Computed values

compound; method; remark; reaction energy (each species adsorbed separately) [eV]
*AlH(CH3)2 → *AlH(CH3) + *CH3 on the Al-terminated (110) facet of Al3Ti; RPBE//rev-vdW-DF2; this method puts whole depositions too far uphill; -0.09